First-principles data

According to PBEsol, TaNbAu3 (space group Cmcm) has a bulk modulus of 197 GPa.